Simulation summary

Al in Fm-3m, jump of one solute Mo atom into a neighboring Al vacancy, 2.83 Å jump with fractional vector 0, 0.5, 0.5 by PBEsol + a wind-force scattering model (remark: the same calculation in r2SCAN missed its lab check) → electromigration wind-force coefficient K, Z*_wind × ρ, with j parallel to the jump vector (negative = force in the direction of electron flow) -1533 uOhm cm
YSi in Cmcm, jump of one host Y atom into a neighboring Y vacancy, 3.84 Å jump with fractional vector 0, 0, -1 by r2SCAN + a wind-force scattering model (remark: this method missed its lab check; its sign is often wrong in transition metals) → electromigration wind-force coefficient K, Z*_wind × ρ, with j parallel to the jump vector (negative = force in the direction of electron flow) -248 uOhm cm
cubic Ag in #225, hop of a single Hf impurity into an adjacent Ag vacancy, jump vector (0, 0.5, 0.5) in fractional coordinates, jump length 2.9 Å by LAK + a wind-force scattering model (remark: the same calculation in r2SCAN missed its lab check) → electromigration wind-force coefficient K, Z*_wind × ρ, with j parallel to the jump vector (negative = force in the direction of electron flow) -589 uOhm cm
tetragonal Hf2Si in #140, vacancy-mediated Hf self-diffusion jump, jump vector (0.19, -0.19, -0.5) in fractional coordinates, jump length 3.11 Å by RPBE + a wind-force scattering model (remark: the same calculation in r2SCAN missed its lab check; its sign is often wrong in transition metals) → electromigration wind-force coefficient K, Z*_wind × ρ, with j parallel to the jump vector (negative = force in the direction of electron flow) 423 uOhm cm
cubic W in #229, hop of a single Sn impurity into an adjacent W vacancy, jump vector (0.5, 0.5, 0.5) in fractional coordinates, jump length 2.74 Å by RPBE + a wind-force scattering model (remark: the same calculation in r2SCAN missed its lab check; its sign is often wrong in transition metals) → electromigration wind-force coefficient K, Z*_wind × ρ, with j parallel to the jump vector (negative = force in the direction of electron flow) 42 uOhm cm
Ni2Al3 in P-3m1, jump of one host Ni atom into a neighboring Ni vacancy, 4.15 Å jump with fractional vector 0.33, 0.67, 0.71 by PBEsol + a wind-force scattering model (remark: the same calculation in r2SCAN missed its lab check; its sign is often wrong in transition metals; the jump passes through an intermediate minimum) → electromigration wind-force coefficient K, Z*_wind × ρ, with j parallel to the jump vector (negative = force in the direction of electron flow) -286 uOhm cm
cubic Au in #225, hop of a single Nb impurity into an adjacent Au vacancy, jump vector (0, 0.5, 0.5) in fractional coordinates, jump length 2.92 Å by r2SCAN + a wind-force scattering model (remark: this method missed its lab check; not relaxed in its magnetic state; may depend on the cell's size) → electromigration wind-force coefficient K, Z*_wind × ρ, with j parallel to the jump vector (negative = force in the direction of electron flow) -647 uOhm cm
Ru in P63/mmc, jump of one solute Mn atom into a neighboring Ru vacancy, 2.7 Å jump with fractional vector 1, 1, 0 by RPBE + a wind-force scattering model (remark: the same calculation in r2SCAN missed its lab check; the calculated sign isn't robust; its sign is often wrong in transition metals) → electromigration wind-force coefficient K, Z*_wind × ρ, with j parallel to the jump vector (negative = force in the direction of electron flow) 17 uOhm cm
cubic Ta in #229, hop of a single W impurity into an adjacent Ta vacancy, jump vector (0.5, 0.5, 0.5) in fractional coordinates, jump length 2.86 Å by RPBE + a wind-force scattering model (remark: the same calculation in r2SCAN missed its lab check; its sign is often wrong in transition metals) → electromigration wind-force coefficient K, Z*_wind × ρ, with j parallel to the jump vector (negative = force in the direction of electron flow) 115 uOhm cm
tetragonal SiTa2 in #140, vacancy-mediated Si self-diffusion jump, jump vector (0, 0, 0.5) in fractional coordinates, jump length 2.53 Å by RPBE + a wind-force scattering model (remark: the same calculation in r2SCAN missed its lab check; the calculated sign isn't robust; its sign is often wrong in transition metals) → electromigration wind-force coefficient K, Z*_wind × ρ, with j parallel to the jump vector (negative = force in the direction of electron flow) -4 uOhm cm
cubic Cu in #225, hop of a single Zr impurity into an adjacent Cu vacancy, jump vector (0, 0.5, 0.5) in fractional coordinates, jump length 2.53 Å by RPBE + a wind-force scattering model (remark: the same calculation in r2SCAN missed its lab check; may depend on the cell's size) → electromigration wind-force coefficient K, Z*_wind × ρ, with j parallel to the jump vector (negative = force in the direction of electron flow) -252 uOhm cm
IrSi in Pnma, jump of one host Si atom into a neighboring Si vacancy, 3.62 Å jump with fractional vector -0.5, 0, 0.37 by RPBE + a wind-force scattering model (remark: the same calculation in r2SCAN missed its lab check; the crystal distorts easily, so it may depend on the cell; may depend on the cell's size; its sign is often wrong in transition metals) → electromigration wind-force coefficient K, Z*_wind × ρ, with j parallel to the jump vector (negative = force in the direction of electron flow) 155 uOhm cm
cubic Mo in #229, hop of a single Mn impurity into an adjacent Mo vacancy, jump vector (0.5, 0.5, 0.5) in fractional coordinates, jump length 2.73 Å by PBEsol + a wind-force scattering model (remark: the same calculation in r2SCAN missed its lab check; the functionals differ widely; its sign is often wrong in transition metals) → electromigration wind-force coefficient K, Z*_wind × ρ, with j parallel to the jump vector (negative = force in the direction of electron flow) -56 uOhm cm
orthorhombic Al2Ti in #65, vacancy-mediated Al self-diffusion jump, migration between symmetry-equivalent Al sites at Wyckoff position 4j, jump length 2.71 Å, vector (0.5, -0.15, 0) in lattice coordinates, a < b setting by PBEsol + a wind-force scattering model (remark: the same calculation in r2SCAN missed its lab check; the scattering model may not suit this case; its sign is often wrong in transition metals) → electromigration wind-force coefficient K, Z*_wind × ρ, with j parallel to the jump vector (negative = force in the direction of electron flow) 38 uOhm cm
CuAl in C2/m, jump of one host Cu atom into a neighboring Cu vacancy, 2.63 Å jump with fractional vector -0.15, 0, -0.47, from the 4i Cu site whose nearest neighbor is Al at 2.38 Å to the 4i Cu site whose nearest neighbor is Al at 2.49 Å, cell with β = 125° by PBEsol + a wind-force scattering model (remark: the same calculation in r2SCAN missed its lab check) → electromigration wind-force coefficient K, Z*_wind × ρ, with j parallel to the jump vector (negative = force in the direction of electron flow) -87 uOhm cm
rhombohedral Al5Mo in #167, vacancy-mediated Al self-diffusion jump, migration between crystallographically equivalent Al sites (12c), jump length 2.83 Å, jump vector [-0.33, -0.67, 0] in units of the cell vectors by r2SCAN + a wind-force scattering model (remark: this method missed its lab check; its sign is often wrong in transition metals) → electromigration wind-force coefficient K, Z*_wind × ρ, with j parallel to the jump vector (negative = force in the direction of electron flow) -56 uOhm cm
rhombohedral CaSi2 in #166, vacancy-mediated Si self-diffusion jump, Si(6c) → Si(6c) jump between equivalent sites, d = 2.38 Å, fractional displacement (-0.33, 0.33, 0.03), site with nearest neighbor Si at 2.38 Å by r2SCAN + a wind-force scattering model (remark: this method missed its lab check; may be far off, as the crystal has few carriers) → electromigration wind-force coefficient K, Z*_wind × ρ, with j parallel to the jump vector (negative = force in the direction of electron flow) -665 uOhm cm, K (Z_wind × ρ, electron wind), j ⊥ c, negative in the direction of electron flow -580 uOhm cm
hexagonal Si2V in #180, vacancy-mediated Si self-diffusion jump, jump vector (0.33, 0.65, 0) in fractional coordinates, jump length 2.56 Å by PBEsol + a wind-force scattering model (remark: the same calculation in r2SCAN missed its lab check; the calculated sign isn't robust; its sign is often wrong in transition metals) → electromigration wind-force coefficient K, Z*_wind × ρ, with j parallel to the jump vector (negative = force in the direction of electron flow) -12 uOhm cm
tetragonal AlRe2 in #139, vacancy-mediated Re self-diffusion jump, jump vector (-1, 0, 0) in fractional coordinates, jump length 2.98 Å by PBEsol + a wind-force scattering model (remark: the same calculation in r2SCAN missed its lab check; its sign is often wrong in transition metals) → electromigration wind-force coefficient K, Z*_wind × ρ, with j parallel to the jump vector (negative = force in the direction of electron flow) -164 uOhm cm
IrAl in Pm-3m, jump of one host Al atom into a neighboring Al vacancy, 2.99 Å jump with fractional vector 1, 0, 0 by LAK + a wind-force scattering model (remark: the same calculation in r2SCAN missed its lab check; the scattering model may not suit this case; the calculated sign isn't robust; its sign is often wrong in transition metals) → electromigration wind-force coefficient K, Z*_wind × ρ, with j parallel to the jump vector (negative = force in the direction of electron flow) -3 uOhm cm
trigonal Al3Pd2 in #164, vacancy-mediated Al self-diffusion jump, Al(1a) → Al(2d) jump, d = 3.05 Å, fractional displacement (0.33, 0.67, -0.35) by LAK + a wind-force scattering model (remark: the same calculation in r2SCAN missed its lab check; its sign is often wrong in transition metals) → electromigration wind-force coefficient K, Z*_wind × ρ, with j parallel to the jump vector (negative = force in the direction of electron flow) -104 uOhm cm
cubic Nb in #229, hop of a single Re impurity into an adjacent Nb vacancy, jump vector (0.5, 0.5, 0.5) in fractional coordinates, jump length 2.86 Å by LAK + a wind-force scattering model (remark: the same calculation in r2SCAN missed its lab check; its sign is often wrong in transition metals) → electromigration wind-force coefficient K, Z*_wind × ρ, with j parallel to the jump vector (negative = force in the direction of electron flow) 118 uOhm cm
cubic Rh in #225, hop of a single Cu impurity into an adjacent Rh vacancy, jump vector (0, 0.5, 0.5) in fractional coordinates, jump length 2.69 Å by RPBE + a wind-force scattering model (remark: the same calculation in r2SCAN missed its lab check; the calculated sign isn't robust; its sign is often wrong in transition metals) → electromigration wind-force coefficient K, Z*_wind × ρ, with j parallel to the jump vector (negative = force in the direction of electron flow) 5 uOhm cm
Al3Ti in I4/mmm, jump of one host Ti atom into a neighboring Ti vacancy, 3.83 Å jump with fractional vector 0, -1, 0, D022 structure by RPBE + a wind-force scattering model (remark: the same calculation in r2SCAN missed its lab check; another atom leaves its site on the way; its sign is often wrong in transition metals) → electromigration wind-force coefficient K, Z*_wind × ρ, with j parallel to the jump vector (negative = force in the direction of electron flow) -691 uOhm cm